Calculated properties

individual tungsten adatom on a two-monolayer pseudomorphic copper film on Rh(111); transition-state theory on r2SCAN+rVV10 (remark: not checked against measurements; the adatom is metastable, as it's lower once it enters or rearranges the surface; it's partly embedded in the top layer; the program warned about an electronic state; functionals disagree on its spin; the slab's magnetism may be an artefact; the added element's arrangement is assumed; the prefactor is assumed, and may be tenfold off); site-exchange rate per path with a top-layer atom, 25 °C 4.5e+08 s⁻¹; site-exchange rate per path with a top-layer atom, 100 °C 3.8e+09 s⁻¹; site-exchange rate per path with a top-layer atom, 250 °C 4.8e+10 s⁻¹; site-exchange rate per path with a top-layer atom, 400 °C 2.1e+11 s⁻¹
2×1-reconstructed (100) face of silicon with one hydrogen atom chemisorbed on every dimer atom, band of the C-C stretch of CH bonded to two C and Hf (mixed with the bend of CH bonded to two C and Hf; the 2nd highest in wavenumber of 3 such; 5 modes per cell) at the reacting site after the step Si-H* + Hf(MeCp)2Me(OMe) → Si-Hf(MeCp)2(OMe)* + CH4, 1.2 nm² cell; r2SCAN+rVV10 (remark: the product may have lower forms); lowest harmonic frequency in the band 1380 cm-1; ω_harm (highest mode of the band) 1433 cm-1
clean NiSi(010) (Pnma setting, b the shortest axis), surface Si atom (bonded to 4 Ni, and to S of the adsorbate; level with the adsorbate-free surface's top heavy atom) beside reacted BuSH (split into C4H9S (on Si) and H (on Si)), coverage 0.89 per nm²; r2SCAN ΔSCF on r2SCAN+rVV10 geometries (remark: its lab check passed, but had no case like this; the thin slab distorts; the surface is metastable, as it has a lower form; other products may be lower); E_B(Si 2p3/2) (E_F = 0, calibrated to one experimental line) 99.46 eV; XPS chemical shift of Si 2p3/2 from the substrate component -0.11 eV; Si 2p3/2 CLS in the initial-state approximation, relative to the substrate peak 0.02 eV; relaxation contribution to the Si 2p3/2 chemical shift with respect to the substrate peak -0.13 eV
α-quartz SiO2 (P3221), magnesium atom occupying a silicon lattice site complexed with an oxygen-site vacancy, net spin 1 μB at charge -1 and 0 μB at charge -2, in a metastable form at charge -2; HSE06 (remark: such energies were too low in their lab check); vertical emission energy for radiative electron capture at charge state -1 0.63 eV; vertical optical ionization energy, electron to the conduction band, initial charge state -2 4.19 eV; vertical transition energy for radiative hole capture, initial charge state -2 3.63 eV; vertical optical transition energy for hole ionization at q = -1 7.19 eV
dissociation of adsorbed HCOOH to adsorbed HCO and OH on the Mo(321) surface with CO preadsorbed at a coverage of 9.0 nm⁻², 1.11 nm² cell; RPBE//rev-vdW-DF2 (remark: the layer rearranges into a higher form than its reference, and a lower one may exist; the layer has a lower arrangement that the search missed; the barrier may be too high, as the path starts above the reactants' lowest state; the search may have missed a lower arrangement of the layer); reverse reaction barrier with respect to separately adsorbed products 1.26 eV
a-Hf2Si2O5N2, reaction Si-O + NH3 → Si-NH2 + H-O of one molecule with one Si-O bond, at one 1.6 Å bond picked as typical, with the attacked Si bonded to 2 O and 2 N, and the leaving O to 1 Si and 2 Hf at angles of 94° and 154° to the bond; r2SCAN on r2SCAN+rVV10 geometries (remark: barely checked against measurements; a learned potential made the glass; other bonds change too; probably about 0.2 eV too low, to judge by coupled cluster on molecules; the search is unsure in glasses with a metal; the highest of 3 saddles; includes the molecule's move from another atom, where it may react more easily; a higher saddle may lie on the way); barrier to reaction from the molecule's energetically most favourable state beside the bond 2.26 eV
exchange reaction TiH2I2(g) + SiH4(g) → TiH3I(g) + SiH3I(g); ωB97M-V//ωB97X-D3(BJ) (remark: not checked against measurements); ΔH of reaction at 298 K 111.9 kJ mol⁻¹; Gibbs free energy change for the reaction at 100 °C and 1 bar 107.0 kJ mol⁻¹; Gibbs free energy change for the reaction at 200 °C and 1 bar 105.2 kJ mol⁻¹; Gibbs free energy change for the reaction at 300 °C and 1 bar 103.2 kJ mol⁻¹; Gibbs free energy change for the reaction at 400 °C and 1 bar 101.1 kJ mol⁻¹
rearranged form of fluorinated α-Al2O3(1-102), with terminal F and bridging F, after adsorbing 3.3 HF per nm², 1.22 nm² cell; r2SCAN+rVV10 (remark: a rebuilt layer, which a real surface needn't reach); broken backbonds per supercell 17
cubic In2O3, aluminum atom occupying an indium lattice site complexed with a magnesium atom occupying an indium lattice site, charge 0, spin 1/2, on the In site with 6 O at a mean 2.18 Å and the In site with 6 O at a mean 2.19 Å, about C1 symmetry, nucleus: In with 6 O at 2.12 to 2.26 Å, 2.26 Å from the atom with the most spin; DD-PBE0 on HSE06 geometries (remark: a lower, rearranged state exists); C_Q(¹¹⁵In) -170 MHz; spin density integrated over the atom's Voronoi cell -0.007 electrons
Al-doped polar orthorhombic Hf0.75Zr0.25O2 (Pca2₁) with Al on 6.25% of cation sites and charge-compensating vacancies on 1.56% of O sites, stress-free, one quasi-random Hf23Zr7Al2O63 cell, uniform polarization reversal with the polar and spacer layers swapping roles; r2SCAN+rVV10 (remark: not checked against measurements); activation barrier for ferroelectric switching 45.7 meV per formula unit; end-point energy difference of the switching path (final minus initial) at fixed dopant arrangement 23.1 meV per formula unit; P_sp (half the switching charge along c) 42.3 μC/cm2
SiH(OSiH3)2-SiH3 as a cluster model of native oxide on Si, Si-Si bond oxidized by H2O2(aq) with HCl(aq), 3 further explicit waters, etchant at 1 mol/L, its parts already together, an alternative to the lowest path found, multistep oxidation; r2SCAN-D4/SMD//B3LYP-D4 (remark: this method missed its lab check); maximum Gibbs energy rise from the reactants or any minimum to a later transition state at 25 °C 74.3 kJ mol⁻¹
4H-SiC, germanium atom occupying a silicon lattice site complexed with a vanadium atom occupying a silicon lattice site, 4H polytype, charge 0, spin 1/2, on the hexagonal site of Si and the quasi-cubic site of Si, about Cs symmetry, nucleus: C with 2 Si at 1.86 Å, 1 Ge at 1.96 Å and 1 V at 1.98 Å, 1.98 Å from the atom with the most spin; HSE06; ¹³C hyperfine A-tensor eigenvalue closest to zero -19.8 MHz; intermediate-magnitude principal value of the ¹³C hyperfine tensor -21.2 MHz; largest-magnitude principal component of the carbon-13 HFC tensor -23.5 MHz; core-polarization contribution to the ¹³C isotropic hyperfine coupling constant 3.14 MHz
monoclinic ZrO2 (P21/c), C on O's site next to F on O's site, charge 0, spin 1/2, on the O site with 4 Zr at a mean 2.21 Å and the O site with 3 Zr at a mean 2.09 Å, about C1 symmetry, nucleus: O with 4 Zr at 2.14 to 2.30 Å, 2.75 Å from the atom with the most spin; HSE06 (remark: this charge is never the stable one); isotropic ¹⁷O hyperfine constant A_iso -12.5 MHz; anisotropic part b of the ¹⁷O hyperfine interaction (A∥ = a_iso + 2b) -5.71 MHz; spin density integrated over the atom's Voronoi cell 0.037 electrons; integrated s spin density inside the atomic PAW sphere 0.002 electrons; local p-channel spin population (PAW-sphere projection) 0.026 electrons
CH3 adsorbed on the Al-terminated Al3Ta(110) surface pre-covered by 7.2 Br nm⁻², 1.4 nm² cell; rev-vdW-DF2 (remark: this method missed its lab check on clean surfaces; the surface itself rearranges; the layer rearranges into a lower form than its reference; may include a further rebuilding of the surface); E_ads (negative if bound) -1.80 eV; shift in adsorption energy vs. the clean surface (positive if weaker) 0.33 eV
GaN(10-10) (clean surface), Zr atom (bonded to 4 Cl, and to 2 N of the surface) of intact adsorbed ZrCl4, coverage 1.01 per nm²; PBEsol ΔSCF on r2SCAN+rVV10 geometries (remark: its lab check passed, but had no case like this; its calibration, in a metal, may not carry over; less sure, as electrons probably drifted into a level that the hole pulls down; less sure for a transition metal in a compound); E_B(Zr 3d5/2) (adsorbate-free surface E_vac = 0, calibrated to one experimental line) 186.79 eV
MoBr4 + CH3CH2I → Mo(C2H5)Br4I (gas phase, oxidative addition); transition-state theory with Eckart tunneling on r2SCAN-D4//ωB97X-D3(BJ) (ωB97X-V for some structures) (remark: the same calculation in ωB97M-V missed its lab check on rates; spin-contaminated; needs a change of spin, so may be far slower; may be far slower at low pressure; a path in another spin may be far faster; backside and radical paths weren't searched); log10 k (k in cm³ molecule⁻¹ s⁻¹, 100 °C, singlet path, high-pressure limit) -32.3; log10 k (k in cm³ molecule⁻¹ s⁻¹, 200 °C, singlet path, high-pressure limit) -28.6; log10 k (k in cm³ molecule⁻¹ s⁻¹, 300 °C, singlet path, high-pressure limit) -26.2; log10 k (k in cm³ molecule⁻¹ s⁻¹, 400 °C, singlet path, high-pressure limit) -24.5
CH3CHCH2(ads) → CH2CHCH2(ads) + H(ads) on the Ir(100) surface; r2SCAN+rVV10//rev-vdW-DF2 (remark: not checked against measurements); reaction energy for separately adsorbed reactants and products -0.67 eV
a-In–Ga–Zn–O with cation ratio In:Ga:Zn = 2:1:1, O atom (bonded to 2 Ga and 2 Zn; to 1 In and 2 Ga without the defect; 2.35 Å from the defect) at interstitial H (charge -1; as H on metal; nearest metals In at 1.8 Å, Ga at 1.9 Å, Ga at 2.7 Å, Ga at 3.2 Å and In at 3.2 Å); r2SCAN (remark: such values missed their lab check; a learned potential made the glass; the structure isn't a minimum in HSE06; usually not the lowest form at this charge; includes a lasting rearrangement of the glass); oxygen-17 quadrupolar coupling C_Q -2.10 MHz; EFG asymmetry parameter η 0.34
Cu (Fm-3m), interstitial O paired with Mn substituting for Cu, 108-site supercell, 1.90 Å apart, sharing 4 host neighbours, O beside 5 Cu; r2SCAN; d_min(O-Cu) 1.98 angstrom
the reaction SiBr3N(CH3)2* → SiBr2N(CH3)2* + Br* on Si-terminated HfSi(210) (axes b < c < a); RPBE//rev-vdW-DF2 (remark: the saddle is mainly another motion than the bond's breaking); transition-state energy relative to the gas-phase reactant 0.55 eV
a-InGaZnO4 (6.9 OH/nm²), band of the antisymmetric Si-H stretch of SiH2 bonded to two O (one mode per cell) at the reacting site after the step O-SiH3* + H2O → O-SiH2(OH)* + H2 (earlier: SiH3(NiPr2) binds at O-H and loses NiPr2 as HNiPr2), 1.2 nm² cell; rev-vdW-DF2 (remark: one small patch, and a learned potential made the glass; the product may have lower forms); mean bond length ⟨r⟩ of the stretching bonds 1.507 angstrom
single Ru adatom on Ru(0001) with 25% of the surface-layer atoms replaced by Sb; transition-state theory on r2SCAN+rVV10 with PBEsol's prefactor (remark: not checked against measurements; functionals disagree on its spin; the slab's magnetism may be an artefact; the added element's arrangement is assumed); per-path rate constant for hopping in the lowest-barrier direction at 25 °C 670 s⁻¹; per-path rate constant for hopping in the lowest-barrier direction at 100 °C 56000 s⁻¹
cod dissociation from adsorbed Pt(CH3)(cod) on Pt(111), cod: 1,5-cyclooctadiene; rev-vdW-DF2 (remark: this method puts whole depositions too far uphill); reaction energy for separately adsorbed reactants and products 0.07 eV
gas-phase dissociation AsCl2(hmds)⁻ → AsCl(hmds)⁻ + Cl, hmds: bis(trimethylsilyl)amido; ωB97M-V//ωB97X-D3(BJ) (remark: not checked against measurements); energy of dissociation at 0 K 3.28 eV